Simulation summary

Q: What does hybrid DFT (HSE06) give for RbKAuAs in No. 11 (under biaxial strain of -2.25% in the (010) plane)?
A: The calculated band gap is 1.58 eV.

Task: estimate the DFT-PBEsol result for ordered In₀.₄Sc₀.₆N in No. 160 (in the Ga₂Sc₃N₅ lattice).
Answer: calculated band gap 1.83 eV

Task: estimate the hybrid DFT (HSE06) result for Na2CdSnSTe3 in Cm (on the lattice of Na2ZnSnSTe3).
Answer: calculated band gap 1.18 eV

Q: What does DFT-PBEsol give for W2B3 in Imm2?
A: The calculated band gap is 0.00 eV.

Task: estimate the r2SCAN+D3(BJ)-ATM result for Zr₃S₃Se₂Te in No. 8 (+1.5% biaxial strain in (001), no Poisson relaxation).
Answer: calculated band gap 0.42 eV

Q: What does TASK give for Mg₂Zn₂S₃Te in No. 156?
A: The calculated band gap is 1.58 eV.

Task: estimate the PBE0-1/3 result for BiInTe₃ in No. 11 (remark: doubtful: the k-mesh, or the interpolation on it, may be too coarse).
Answer: calculated band gap 1.59 eV

Task: estimate the DFT-PBEsol result for HfSe2 in Pca21.
Answer: calculated band gap 0.67 eV
Experiment gives HfSe2 (1T) a band gap of 1.1 eV (indirect).